Calculated properties

Calculations on the reaction NH3(g) → NH2* + H* (dissociative adsorption) at two neighbouring atoms of a step's edge (bare Si and bare Si) on H-covered Si(001)-(2×1) with unrebonded SB step edges, apart from the reacting sites (4.73 nm² cell) with r²SCAN+rVV10 yield a TS distance between the N and Si atoms that become bonded of 1.84 Å, a TS distance between the H and Si atoms that become bonded of 1.83 Å, a TS bond length of the N–H bond that is cleaved of 1.40 Å and a lower bound on the imaginary frequency of the transition state of 1296 cm-1.